Within r2SCAN on HSE06 geometries, the Si-vacancy pair (Si_B–V_N) in h-BN (defect charge +1, spin quantum number S = 1/2, quasi-C2 symmetry, lattice fixed at experiment) is found to have a total net spin on boron atoms of 0.67 electrons, a total net spin on nitrogen atoms of 0.17 electrons and a total net spin on silicon atoms of 0.16 electrons. Within PBEsol, Al at the Ru(0001)/O-terminated α-quartz SiO2(0001) coincidence interface (area per solute 0.82 nm², supercell with 13:4 surface cells, rotation angle 13.9°, in-plane strains in SiO2 of -0.9% and -0.9%) (remark: not checked against measurements; an idealized interface, with no sites tried inside the SiO2; may depend strongly on the coverage) is found to have an impurity segregation energy from substitutional solution in bulk ruthenium, energetically most favourable site (negative if bound) of -2.59 eV. Within DD-r2SCAN, the N-H pair (N_O–H_i) in zincite (ZnO) (N↑ − N↓ equivalent to 1 μB at q = +1 and 0 μB at q = 0, higher-lying local minimum at q = +1) (remark: the carrier changes its orbital on the way; one vibration describes it poorly; from an extrapolated curve; such barriers missed their lab check, and real ones can be far lower) is found to have an E_b (Marcus), electron capture, q = +1 of 0.42 eV, a hole capture barrier E_b (classical, CCD, initial charge state q = 0) of 0.01 eV and a hole capture barrier from Marcus theory (initial charge state 0) of 0.02 eV. Within PBEsol, a P-for-Zr substitution (P_Zr) in rock-salt ZrN (remark: not checked against measurements) is found to have a minimum principal component of the elastic dipole tensor (positive = expansive) of -3.0 eV, a middle principal value of the elastic dipole tensor P_ij (positive = expands the crystal) of -3.0 eV and a maximum eigenvalue of the elastic dipole tensor P_ij (positive = expansive) of 0.0 eV. A Cl atom (in AlCl2; bonded to Al) of the adsorbed product of the step O-H* + AlCl3 → O-AlCl2* + HCl on amorphous HfO2 with 6.7 OH per nm² (coverage 0.84 per nm²) was studied in r2SCAN on r2SCAN+rVV10 geometries (remark: one small patch, and a learned potential made the glass; the product may have lower forms), where its Q_Bader of Cl (ground state) equals -0.83 e, its QTAIM charge of Cl in the presence of the core hole, including the hole's charge equals 0.03 e and its number of electrons gained by the adsorbate on core-hole formation from Bader analysis, which overestimates the charge transfer equals 0.11. Within HSE06 on r2SCAN geometries, an O atom (bonded to 1 Ga and 3 Zn at 1.88 to 2.08 Å) (the lower in coupling of 2 such) in a-GaZnO (Ga:Zn = 1:5) (pristine structure from quench run 5) (remark: such values missed their lab check; a learned potential made the glass) is found to have a ¹⁷O quadrupolar coupling constant C_Q of -2.53 MHz. One impact of a neutral 5 eV H atom on reconstructed, unterminated β-Si3N4(0001) slab (impacting along the normal, with in-plane distances of 1.78 Å from N (0.8 Å below the surface top) and 0.46 Å from Si (1.9 Å below the surface top), at 0 K) was studied in r2SCAN molecular dynamics (remark: not checked against measurements; the error in the total energy is over a tenth of the energy lost; one trajectory, not a mean), where its kinetic energy retained by the reflected hydrogen equals 4.50 eV and its fraction of incident energy retained by the reflected H equals 90.0 %. Within ωB97X-D3(BJ), the transition state of the gas-phase ligand exchange Zr(N(CH3)2)4 + SiH2Cl2 → Zr(N(CH3)2)3Cl + SiH2ClN(CH3)2 (singlet path, step 2 of 2) is found to have a Zr-N bond length (bond that breaks during the reaction) of 2.29 Å, a bond order (Mayer) of the Zr–N bond broken on going from reactants to products of 0.42, a Si-Cl bond length (bond that breaks during the reaction) of 2.36 Å, a bond order (Mayer) of the Si–Cl bond broken on going from reactants to products of 0.60, a Zr-Cl bond distance (bond that forms during the reaction) of 2.65 Å and a Zr-Cl Mayer bond order (bond formed by the reaction) of 0.51. Within ωB97X-D3(BJ), the gas-phase protolysis IrF5I + HI → IrF4I2 + HF is found to have a transition-state entropy at 298 K and 1 bar (relative to the separated reactants, quartet path, step 1 of 2) of -130.6 J/(mol K) and a zero-point contribution to the transition-state enthalpy (relative to the separated reactants, quartet path, step 1 of 2) of 2.3 kJ/mol. Within r²SCAN, a defect pair of a Cl-for-C substitution and a vanadium-for-Si substitution in 4H-SiC (space group P6_3mc) (on the quasi-cubic site of C and the quasi-cubic site of Si, net spin 3 μB at charge +1 and 2 μB at charge 0) (remark: the spin is unsure; such barriers missed their lab check, and real ones can be far lower) is found to have a classical electron-capture energy barrier from the crossing of the configuration-coordinate curves, initial charge +1 of 0.03 eV and an E_b (Marcus), electron capture, q = +1 of 0.00 eV. Within HSE06, Nb on Al's site in alpha-Al2O3 (space group R-3c) (charge -1, spin 3/2, about C3 symmetry, nucleus: Nb with 6 O at 2.11 to 2.16 Å, part of the defect and with the most spin) (remark: transition-metal guests' couplings missed their lab check; much of the isotropic part may be the PAW potential's error; the PAW potential put a test molecule's isotropic part far off; the orbital term is left out, and may be large) is found to have a smallest-magnitude principal value of the ⁹³Nb hyperfine tensor of -252 MHz, an intermediate-magnitude principal value of the ⁹³Nb hyperfine tensor of -255 MHz, a largest-magnitude ⁹³Nb A-tensor eigenvalue of -255 MHz and a core-polarization contribution to the ⁹³Nb isotropic hyperfine coupling constant of -38.9 MHz. Within HSE06, Ca on Zr's site next to N on O's site in monoclinic ZrO2 (space group P21/c) (charge +2, spin 1/2, on the O site with 3 Zr at a mean 2.09 Å, about C1 symmetry, nucleus: O with 1 N at 1.37 Å and 3 Zr at 2.27 to 2.39 Å, 1.37 Å from the atom with the most spin) is found to have a ¹⁷O HFC principal value A_ii (lowest in magnitude) of 6.70 MHz, a ¹⁷O A-tensor eigenvalue of intermediate magnitude of 9.14 MHz, a largest-magnitude principal value of the ¹⁷O hyperfine tensor of -55.8 MHz and an A_iso^core(¹⁷O) of 15.2 MHz. Within r2SCAN-D4/SMD//B3LYP-D4 with no outer waters and a literature proton hydration energy, Ru(C3H2O4)(H2O)4(aq) + H2O = Ru(C3H2O4)(OH)(H2O)4⁻ + H⁺ (ligand, in any protonation state: malonate) (remark: the same calculation in ωB97M-V/SMD missed its lab check; the method's mean absolute error on like measurements is 4.0 log units) is found to have an ionisation constant pKa at 25 °C of 15.2. Within ωB97X-D3(BJ), the gas-phase protolysis WBr5 + CH3CH2OH → W(CH3CH2O)Br4 + HBr is found to have a reaction entropy change ΔS at 298 K and a pressure of 1 bar of -17.0 J/(mol K) and a ΔZPE of reaction of -10.4 kJ/mol. The band of the O-H stretch of OH bonded to Si (one mode per cell) at the reacting site after the step O-H* + Hf(OiPr)4 → O-Hf(OiPr)3* + iPrOH on hydroxylated α-cristobalite SiO2(101) (single silanols, 4.9 OH/nm²) (1.6 nm² surface cell) was studied in PBEsol (remark: not checked against measurements; another conformer than in r2SCAN+rVV10; the product may have lower forms), where its per-cell infrared absorption intensity for light polarized normal to the surface equals 0.7 km/mol. The reaction Sc(Me2amd)3* + 3 H* (on O) → Sc vacancy holding 3 H + Sc(Me2amd)3(g) (Me2amd = N,N'-dimethylacetamidinate) at a top Sc atom (originally bonded to 5 O) on (111)-oriented bixbyite Sc2O3 with a clean surface (1.67 nm² supercell) was studied in ωB97M-V//r2SCAN+rVV10 (remark: not checked against measurements; a state may be metastable), where its energy to desorb the etch product equals 3.52 eV.